Calculated properties

| Formula | Symmetry | System | Method | Remark | Highest-frequency Γ mode without LO–TO splitting [cm^-1] |
|---|---|---|---|---|---|
| tetragonal PtCs2F4Cl2 | I4/mmm | ε_[001] = -2%, uniaxial | DFT (PBEsol) | without LO-TO splitting | 554 |